ZrSiTe in P4/nmm, no. 129, (001) facet / r2SCAN+D4 / WF 4.8 eV
Sc5Si2Te2 in Cmce, no. 64, (100) facet / DFT-r2SCAN / WF 3.8 eV
TiV5C4 in C2/m, no. 12, (11-2) facet / DFT-PBEsol / WF 4.3 eV
ScB4 in P4/mbm, (221) surface / DFT-r2SCAN / WF 4.2 eV
Ta4MoC4 in I4/m, no. 87, (310) facet / DFT-PBEsol / WF 3.8 eV
HfPd5 in Cmmm, no. 65, (010) facet / r2SCAN+rVV10 / WF 4.7 eV
Ni3RhSi4 in P21/m, (001) surface, no spin / RPBE / WF 4.4 eV
Sc5SbSe4 in Immm, no. 71, (010) facet / DFT-r2SCAN / WF 3.0 eV
Pd13Al2 in C2/m, no. 12, (201) facet / DFT-PBEsol / WF 5.2 eV
CoSn2 in I4/mcm, no. 140, (110) facet / DFT-r2SCAN / WF 4.6 eV
ThGe2 in Cmcm, no. 63, (111) facet / DFT-r2SCAN / WF 3.5 eV
SrMg5Al2 in Immm, no. 71, (010) facet / DFT-r2SCAN / WF 3.4 eV
inverse perovskite Ba3PbO, (210) facet / DFT-r2SCAN / WF 2.3 eV
LiPdCd3 in Cmcm, no. 63, (010) facet / DFT-r2SCAN / WF 3.7 eV
BaPd3Cu2 in P6/mmm, no. 191, (21-30) facet / DFT-PBEsol / WF 3.6 eV
MgMoB4 in P6/mmm, no. 191, (0001) facet / r2SCAN+rVV10 / WF 4.0 eV
Li3Pb in Fm-3m, no. 225, (111) facet / DFT-r2SCAN / WF 3.1 eV
Sc2TaN3 in Pnma, no. 62, (101) facet / DFT-r2SCAN / WF 1.8 eV
NbNiB in Cmcm, no. 63, (131) facet, no spin / DFT-r2SCAN / WF 4.0 eV
Ni4Au2Si7 in C2/m, no. 12, (100) facet, no spin / DFT-r2SCAN / WF 4.9 eV
Pt3Ge in C2/m, (110) surface / DFT-r2SCAN / WF 5.4 eV
ZrRhSi in Pnma, no. 62, (112) facet / DFT-r2SCAN / WF 4.2 eV
LaLuO2 in R-3m, no. 166, (10-14) facet / DFT-r2SCAN / WF 2.8 eV
alpha′-Ag3In, (221) facet / DFT-r2SCAN / WF 4.2 eV
LaCu4Si2 in Cmmm, no. 65, (150) facet / DFT-r2SCAN / WF 3.9 eV
Li2Cu3Ga in R-3m, no. 166, (02-21) facet / DFT-PBEsol / WF 4.0 eV
V32N3 in P2/m, no. 10, (20-3) facet / DFT-r2SCAN / WF 3.8 eV
VW4Mo4 in Fmmm, no. 69, (133) facet / DFT-r2SCAN / WF 4.7 eV
Ca2Cu2Ga in Immm, (112) surface / DFT-r2SCAN / WF 3.2 eV
Zr5N2 in C2/c, no. 15, (001) facet / DFT-r2SCAN / WF 2.8 eV
B2 ZrPd in Pm-3m, no. 221, (110) facet / DFT (LDA) / WF 3.9 eV
V6O13 in C2, (001) surface / DFT-r2SCAN / WF 5.2 eV